First-principles data

Within rev-vdW-DF2, the sublimation Ga2(OtBu)2(Me)2Cl2(s) → Ga2(OtBu)2(Me)2Cl2(g) (molecular crystal, space group P21/c, 2 formula units per primitive cell) (remark: this method missed its lab check on differences between like compounds; this functional's sublimation energies depend on the pseudopotentials) is found to have a static sublimation energy (no vibrations) of 105.4 kJ/mol, a sublimation enthalpy at 298 K (estimated as the static energy minus 2RT) of 100.5 kJ/mol, an energy to separate the crystal into unrelaxed molecules of 109.0 kJ/mol and an energy change of a free molecule on relaxing from its shape in the crystal of -3.6 kJ/mol.
Within r2SCAN+rVV10//rev-vdW-DF2, the sublimation of Ga2I6 (molecular crystal in the P21/c structure, primitive cell of 2 formula units) (remark: the same calculation in rev-vdW-DF2 missed its lab check on differences between like compounds) is found to have a static sublimation energy (no vibrations) of 118.1 kJ/mol and a sublimation enthalpy at 298 K of 113.1 kJ/mol.
solid Zr(C7H7)2Cl2 (C7H7 has SMILES C=Cc1cc[cH-]c1) (molecular crystal in the C2/c structure, primitive cell of 2 formula units) was studied in rev-vdW-DF2 (remark: this method missed its lab check on differences between like compounds; this functional's sublimation energies depend on the pseudopotentials), where its static sublimation energy (no vibrations) equals 134.6 kJ/mol, its sublimation enthalpy at 298 K equals 129.9 kJ/mol, its energy to separate the crystal into unrelaxed molecules equals 144.1 kJ/mol and its energy change of a free molecule on relaxing from its shape in the crystal equals -9.5 kJ/mol.
Within r2SCAN-D4//rev-vdW-DF2, the sublimation 1/2 La2(C4H14NSi2)6(s) → LaC12H42N3Si6(g) (C4H14NSi2 has SMILES C[SiH](C)[N-][SiH](C)C) (molecular crystal in the P-1 structure, primitive cell of 2 formula units) (remark: the same calculation in rev-vdW-DF2 missed its lab check on differences between like compounds) is found to have a static sublimation energy (no vibrations) of 159.4 kJ/mol and a sublimation enthalpy at 298 K of 152.5 kJ/mol.